crystal & system & theory & remark & E_m (10 Å, from lowest-energy site) [eV] \\
\hline
excess Ir atom in non-crystalline ZnSnO3 & charge +3, mean over cells & r2SCAN+rVV10 on r2SCAN geometries & not checked against measurements; a learned potential made the glass; a saddle is unconfirmed & 3.88 \\